Computed values

We ran r²SCAN+rVV10 on HfO<sub>2</sub> + 6.25 at.% Sm (cation basis), orthorhombic Pbca, antipolar, with 1.56% of O sites empty to balance the dopant charge (stress-free, one quasi-random Hf30Sm2O63 cell) (remark: not checked against measurements) and found that its energy difference from the polar Pca2_1 phase, E − E(Pca2_1) is -14.2 meV per formula unit. When a Zn interstitial (Zn<sub>i</sub>) in silicon (Si) (charge +2, atom: Si with 4 Si at 2.36 to 2.42 Å and 1 Zn at 2.46 Å, 2.5 Å from the defect) is calculated with r²SCAN ΔSCF (remark: such values missed their lab check; one k-point can split like atoms by about 0.3 eV; the frozen core may make Si's shifts 10 to 20% too large), the Si 2p XPS chemical shift relative to the defect-free host is 0.98 eV, the Si 2p initial-state CLS vs. defect-free bulk is 1.05 eV and the screening contribution to the Si 2p binding-energy shift with respect to the pristine crystal is -0.07 eV. We ran PBE0-D3(BJ) on the gas-phase reaction Al(CH3CH(CH3)O)(CH3)2 → Al(CH3)3 + CH3CHO (remark: not checked against measurements) and found that its reaction enthalpy at 298 K is 179.9 kJ mol⁻¹ and its entropy change on reaction at a temperature of 298 K and a pressure of 1 bar is 181 J/(mol K). We ran r²SCAN+rVV10//rev-vdW-DF2 on CH<sub>3</sub>OH* → CH<sub>3</sub>* + OH* on Si-terminated PtSi(011) (lattice parameters b < a < c) (remark: the same calculation in rev-vdW-DF2 missed its lab check) and found that its activation energy (E<sub>a</sub>) relative to the adsorbed reactant state is 0.79 eV and its transition-state energy referenced to the vapour-phase reactant is -0.24 eV. We ran DD-PBE0 on molecular N<sub>2</sub> at an interstitial site in a-InGaZnO<sub>4</sub> with a reduced density of 5.53 g/cm³ (mean over sites beside voids, Fermi level at the conduction band minimum, against N2 gas) (remark: a learned potential made the glass; not checked against measurements; without dispersion) and found that its ΔE<sub>f</sub> (charge 0) is 0.56 eV. We ran CCSD(T)//ωB97X-D3(BJ) on gas-phase dissociative attachment (e + Mg(NCO)<sub>2</sub> → NCO⁻ + Mg(NCO)) (remark: not checked against measurements) and found that its thermodynamic threshold energy at 0 K is 1.24 eV. We ran r²SCAN on Ir on W's site in amorphous Ta40W35Si25 (mean over sites) (remark: not checked against measurements; a learned potential made the glass; only 2 sites gave a value) and found that its E<sub>f</sub> of the substitutional defect relative to bulk Ir and bulk W is -1.27 eV. When gaseous LuCl3 (name: lutetium trichloride) is calculated with PBE0-D3(BJ)//ωB97X-D3(BJ) (remark: not checked against measurements), the vertical ionisation energy (VIE) is 11.01 eV, the adiabatic ionization energy (AIE) is 10.56 eV, the vertical electron affinity is 1.48 eV, the adiabatic electron affinity E<sub>ea</sub> is 1.58 eV and the E(neutral) − E(anion) at the anion's equilibrium geometry is 1.79 eV. When a B–vacancy defect pair (BSi–VO) in low quartz (silica) (net spin 0 μB at charge +1 and 1 μB at charge 0, in a metastable form at charge 0) is calculated with DD-r²SCAN (remark: one vibration describes it poorly; such values missed their lab check), the Huang–Rhys factor on the q = +1 potential energy surface, starting from the q = 0 structure is 87, the 1D effective phonon energy ħΩ, charge +1, +1/0 CCD is 34 meV, the 1D effective phonon energy ħΩ, charge 0, +1/0 CCD is 17 meV and the emission FWHM at 0 K for hole capture in charge state 0 is 0.54 eV. We ran r²SCAN-D4/SMD//B3LYP-D4 on H<sub>2</sub>O + Y(OH)<sub>2</sub>(OSi(OH)<sub>3</sub>)(H<sub>2</sub>O) = Si(OH)<sub>4</sub> + Y(OH)<sub>3</sub>(H<sub>2</sub>O) (aqueous, left to right) (undissociated molecules at 1 mol/L in pure water, no explicit solvent) (remark: checked against only a few measurements) and found that its G(products) − G(reactants) at 25 °C is 26.9 kJ mol⁻¹. We ran rev-vdW-DF2 on CrB-type AlHf and found that its maximum phonon frequency without non-analytical term correction (NAC) is 391 cm⁻¹, its phonon zero-point energy is 0.036 eV atom⁻¹ and its S<sub>vib</sub> at 298 K per mole of formula units is 64.2 J/(mol K). We ran r²SCAN+rVV10//rev-vdW-DF2 on HCOOH adsorbed on Mo(110) precovered with 2.3 (Cp) per nm² (1.75 nm² cell) (remark: the same calculation in rev-vdW-DF2 missed its lab check on clean surfaces; the clean surface's cell may differ in width) and found that its change in adsorbate binding energy from the clean surface (positive = weakened, negative = strengthened) is 0.05 eV. We ran r²SCAN+rVV10 on a freestanding (101)-oriented tetragonal Hf<sub>0.5</sub>Zr<sub>0.5</sub>O<sub>2</sub> (P42/nmc) thin film with a thickness of 8 cation layers (indexed on a 3.6 × 3.6 × 5.2 Å cell, Hf and Zr in alternate planes, bare) (remark: not checked against measurements) and found that its surface stress f along the 7.16 Å cell axis (f > 0 for tension) is 5.64 N/m, its surface stress component perpendicular to the 7.16 Å axis (positive in tension) is 4.77 N/m and its absolute in-plane shear surface stress parallel to the 7.16 Å cell edge is 0.08 N/m. We ran transition-state theory on r²SCAN+rVV10 on the reaction Si-C + H2O → Si-OH + H-C of one molecule with one Si-C bond in Si<sub>40</sub>C<sub>44</sub>H<sub>60</sub> model of a-SiC:H at 42 at% H (at one 1.9 Å bond picked as typical, with the attacked Si bonded to 4 C, and the leaving C to 2 H and 2 Si at angles of 106°, 108° and 109° to the bond) (remark: not checked against measurements; the glass is a bond-switching model; no tunnelling or back reaction) and found that its log10 prefactor (s⁻¹, incl. ZPE term, 25 °C) is 14.4, its log₁₀ of the elementary-step rate constant in s⁻¹ once the molecule has reached the bond, at 400 °C is -9.9, its log₁₀ of the pseudo-first-order rate constant per bond in s⁻¹, in equilibrium with gas at 1 bar and 400 °C is -15.4, its log10 prefactor (s⁻¹, incl. ZPE term, 400 °C) is 13.0, its log₁₀ of the elementary-step rate constant in s⁻¹ once the molecule has reached the bond, at 900 °C is -0.6 and its log₁₀ of the pseudo-first-order rate constant per bond in s⁻¹, in equilibrium with gas at 1 bar and 900 °C is -6.5. We ran transition-state theory on optB88-vdW//r²SCAN+rVV10 on the reaction N-H* + Ru(cymene)(chd) → N-Ru(chd)(cymene·H)* (Ru(cymene)(chd) = (1,3-cyclohexadiene)(p-cymene)ruthenium) on amorphous Si<sub>3</sub>N<sub>4</sub> with surface densities of 4.3 NH<sub>2</sub> and 4.3 NH per nm² (1.16 nm² cell, gas at 10 Pa) (remark: r2SCAN+rVV10 missed its lab check on sticking probabilities; a lower path may exist; crowded by its periodic images; its edge-sharing tetrahedra may be unusually reactive; one patch of a glass that a learned potential made; the product can fall back, so it assumes a further step that takes 1 s; the saddle may be that of another motion; the slab has a lower form; with estimated vibrations) and found that its log₁₀ of the net reaction rate per surface site (s⁻¹) at 150 °C, side reactions ignored is -16.5, its log₁₀ of the net reaction rate per surface site (s⁻¹) at 250 °C, side reactions ignored is -16.2, its log₁₀ of the net reaction rate per surface site (s⁻¹) at 350 °C, side reactions ignored is -16.0 and its log₁₀ of the net reaction rate per surface site (s⁻¹) at 450 °C, side reactions ignored is -15.8. When bare MgO(100) is calculated with HSE06//r²SCAN+rVV10 (remark: a thin slab's edges, which may be those of its other face), the energy of the top of the valence band relative to the vacuum level is -6.11 eV and the absolute CBM position (vacuum level at 0) is -1.22 eV. We ran transition-state theory with Eckart tunneling on PW6B95-D3(BJ)//ωB97X-D3(BJ) on the gas-phase reaction HfCl4 + Si(OH)(OSiH3)3 → Hf(OH)Cl3 + SiCl(OSiH3)3 (second reactant: a molecular model of a lone silanol; surface modeled: silica) (remark: not checked against measurements; another of the model's groups binds in the highest saddle, which may lie too low; overstated, as the saddle lies below the reactants) and found that its log10(k<sub>∞</sub>/cm³ molecule⁻¹ s⁻¹) at 100 °C is -18.3, its log10(k<sub>∞</sub>/cm³ molecule⁻¹ s⁻¹) at 200 °C is -18.1, its log10(k<sub>∞</sub>/cm³ molecule⁻¹ s⁻¹) at 300 °C is -17.9 and its log10(k<sub>∞</sub>/cm³ molecule⁻¹ s⁻¹) at 400 °C is -17.7. We ran rev-vdW-DF2 on the dissociation of adsorbed CH<sub>2</sub>C(CH<sub>2</sub>)CHO into adsorbed CH<sub>2</sub>C(CH<sub>2</sub>)CO and H on Ru(0001) (remark: this method missed its lab check) and found that its activation energy (E<sub>a</sub>) relative to the adsorbed reactant state is 0.33 eV. We ran LDA on a 4-layer stack of BN in Ab Bc Cb Bc stacking (sites lettered from the bottom, anions in capitals) (remark: not checked against measurements) and found that its lattice constant a (taken from the isolated layer and kept fixed) is 2.489 Å, its ΔV (top vacuum − bottom vacuum) is 150.4 mV and its perpendicular 2D polarization P<sub>⊥</sub> (positive from bottom to top) is 1.332 pC/m. We ran RPBE + dilute-defect thermodynamics on the W self-interstitial (W<sub>i</sub>) in pentatungsten trisilicide (W<sub>5</sub>Si<sub>3</sub>) (I4/mcm) (in an open site, not as a dumbbell, lowest such form found) (remark: not checked against measurements) and found that its effective formation energy at 300 °C in the stoichiometric crystal is 5.48 eV, its effective formation energy at 300 °C with 0.2 at.% excess Si is 5.84 eV and its effective formation energy at 300 °C with 0.2 at.% excess W is 5.35 eV. When a single W adatom on 1L-MoTe<sub>2</sub> (unreacted with the surface) is calculated with rev-vdW-DF2 (remark: the same calculation in r2SCAN+rVV10 missed its lab check; an atom lies within the surface; rests on an intact structure that is metastable against reacting with the surface), the E<sub>b</sub> = E<sub>slab</sub> + E<sub>atom</sub> − E<sub>slab</sub>+atom is 5.34 eV. We ran PBE0-D3(BJ)//ωB97X-D3(BJ) on the gas-phase dissociative electron attachment e⁻ + SnCl3(acac) → SnCl2(acac) + Cl⁻ (acac: acetylacetonato) (remark: not checked against measurements) and found that its thermodynamic threshold energy at 0 K is -0.10 eV. We ran B3LYP-D4/C-PCM on TS3 (Si–N bond cleavage, Si nitride model cluster Si(OH)3-NHSi(OH)3, aqueous OH⁻ etchant) (3 further explicit waters, etchant at 1 mol/L, associative path; at this point: Si-N breaks) and found that its Si(central)–N(leaving) bond length is 2.395 Å and its imaginary frequency magnitude is 159 cm⁻¹. When an O atom (bonded to 2 In and 1 Ga; 3.96 Å from the defect) at an O vacancy holding one H (charge +1; as H on metal; the missing O was bonded to 2 In and 1 Ga; nearest metals In at 2.1 Å, In at 2.4 Å, Zn at 2.6 Å, Ga at 2.7 Å and Zn at 3.1 Å) in amorphous multicomponent oxide with In, Ga and Zn cations in a mole ratio of 2:1:1 is calculated with r²SCAN (remark: such values missed their lab check; a learned potential made the glass), the ¹⁷O NMR quadrupolar coupling parameter C_Q is 5.04 MHz and the EFG asymmetry parameter η is 0.53. We ran a mean-field microkinetic model on RPBE//rev-vdW-DF2 (worse than guessing on published processes) on Co(CO)<sub>3</sub>(NO)/SiH<sub>3</sub>CH<sub>3</sub> thermal ALD of CoSi<sub>2</sub> (Co(CO)<sub>3</sub>(NO) dosed first) on Si-terminated CoSi<sub>2</sub>(111) (doses: 10 Pa for 2 s then 100 Pa for 10 s, with 5 s purges) (remark: this model missed its lab check; the model has no sink for the precursor's carbon, so any that stays limits growth; saturation is unsure, as dense layers rebuild the surface; no growth of CoSi2; that may be false, as this functional puts deposition too far uphill) and found that its net Co deposition per ALD cycle at 100 °C is 0.00 atoms/nm², its net Si deposition per ALD cycle at 100 °C is 0.00 atoms/nm², its net Co deposition per ALD cycle at 200 °C is 0.00 atoms/nm², its net Si deposition per ALD cycle at 200 °C is 0.00 atoms/nm², its net Co deposition per ALD cycle at 300 °C is 0.00 atoms/nm² and its net Si deposition per ALD cycle at 300 °C is 0.00 atoms/nm². We ran LAK on r²SCAN geometries on an In atom (bonded to 4 O and 1 H; to 4 O without the defect; 1.93 Å from the defect) at interstitial H (charge -1; as H on metal; nearest metals Zn at 1.8 Å, In at 1.9 Å, Zn at 2.9 Å, Ga at 3.0 Å and Zn at 3.2 Å) in amorphous In-Ga-Zn oxide (In:Ga:Zn = 1:1:2) (remark: such values missed their lab check, which had only other elements; a learned potential made the glass; usually not the lowest form at this charge) and found that its ¹¹⁵In nuclear quadrupole coupling constant (C_Q) is 138 MHz. We ran B2GP-PLYP-D3(BJ)//ωB97X-D3(BJ) on the gas-phase dissociation Rh(acac)(C4H6) → Rh(acac) + 1,3-C4H6 (acac: acetylacetonato, ligand: butadiene) (remark: not checked against measurements; a ground state's spin is unsure) and found that its bond dissociation energy D_0 is 3.54 eV. When Ti hopping between interstitial positions in tungsten mononitride (WN) (Pm-3m) is calculated with r²SCAN (remark: not checked against measurements; a lower path may be missing), the 3D migration barrier is 6.30 eV and the formation energy of the highest transition state for Ti migration, referenced to bulk Ti is 3.70 eV. We ran binary-encounter-Bethe (BEB) theory on Hartree-Fock orbitals with an ωB97M-V threshold on gaseous ZrCl2 (name: zirconium dichloride) (remark: not checked against measurements; its ionization threshold is unsure; Hartree-Fock's electronic state may differ from DFT's) and found that its total electron ionization (EI) cross-section maximum is 11.1 Å² and its electron energy at the peak of the ionisation cross section is 66 eV. When Cl on the Si site at the (114)[1-10] symmetric tilt grain boundary in C11b MoSi<sub>2</sub> (substituting on the most compressed Si site, one solute atom per 0.81 nm²) is calculated with r²SCAN (remark: not checked against measurements), the energy change on moving the solute from a substitutional site in bulk MoSi<sub>2</sub> to the segregation site is -0.31 eV. We ran r²SCAN on an O vacancy with added H near the interface of amorphous SiO2 on amorphous InGaZnO4 (model 2) (2.3 Å into the amorphous InGaZnO4 from interface 1) (remark: one site in one model; not checked against measurements) and found that its H binding energy at fixed charge state q = +1 (free-atom reference, positive = bound) is 3.26 eV. We ran LAK ΔSCF on r²SCAN geometries on a hydroxyl's O at interstitial H (charge +1) in amorphous In<sub>2</sub>O<sub>3</sub> (remark: a learned potential made the glass; some sites aren't minima in HSE06; some sites include a lasting rearrangement of the glass) and found that its 1σ spread of the O 1s core-level binding-energy shift over 16 sites is 0.41 eV.